1. low-density amorphous InGaZnO4 (5.24 g/cm³), O atom (of those within 4 Å) whose 1s level changes most at an O vacancy (charge 0): LAK with a full core hole on r²SCAN geometries (remark: such values missed their lab check; a learned potential made the glass; some sites include a lasting rearrangement of the glass) onset of the O K-edge absorption (where the cross-section reaches 0.25 Mb, with 1 eV broadening, calibrated to ZnO's measured peak, mean over 17 sites) 531.66 eV, onset of the O K-edge absorption (where the cross-section reaches 0.25 Mb, with 1 eV broadening, calibrated to ZnO's measured peak, lowest of 17 sites) 530.40 eV, onset of the O K-edge absorption (where the cross-section reaches 0.25 Mb, with 1 eV broadening, calibrated to ZnO's measured peak, highest of 17 sites) 532.26 eV, scatter (1σ) of the onset of the O K-edge absorption (over 17 sites) 0.55 eV, onset of the O K-edge absorption (where the cross-section reaches 0.25 Mb, with 1 eV broadening, calibrated to ZnO's measured peak, mean over the 4 sites where it's bonded to 1 In and 2 Ga) 531.78 eV, onset of the O K-edge absorption (where the cross-section reaches 0.25 Mb, with 1 eV broadening, calibrated to ZnO's measured peak, mean over the 3 sites where it's bonded to 1 In, 1 Ga and 1 Zn) 531.54 eV
2. Si(100)-(2×1) with one OH and one H on each dimer (OH all on the same side of the row) and adsorbed Br2, coverage 0.85 per nm², intact: r²SCAN+rVV10 (remark: at best metastable, as a reacted form is lower in r2SCAN+rVV10) net Bader charge on the adsorbate -0.07 e, vacuum level shift on adsorption 0.28 eV